Zr2TeSe in Amm2 was studied in GGA-PBEsol, where its bulk modulus K equals 115 GPa.